DFT results

Q: What does r²SCAN with a full core hole give for an O atom (neighbours Ga at 1.77 Å (which has 4 O), Zn at 2.03 Å (4 O), In at 2.14 Å (5 O)) in InGaZnO₄ in a low-density amorphous state at 4.75 g/cm³ (defect-free, quenched sample 3, 1 eV broadening, energy scale calibrated to ZnO's measured peak) (remark: such values missed their lab check; a learned potential made the glass)?
A: The oxygen K-edge XAS onset (0.25 Mb cross-section threshold) is 531.71 eV, the spectral centroid E_c of the oxygen K-edge absorption in the range 528 to 548 eV is 538.46 eV, the energy of the 1st of 3 peaks in the oxygen K-edge X-ray absorption spectrum is 533.9 eV, the O K-edge photoabsorption peak location (no. 2 of 3) is 536.2 eV and the O K-edge XANES peak position (peak 3 of 3) is 543.2 eV.